Computed values

r2SCAN run on ordered Cd0.6Hg0.4S0.2Te0.8 [P1], zinc-for-cadmium substitution (ZnCd) (next to 4 Te), substituted fraction x = 1/9 finished: substitution energy = -0.02 eV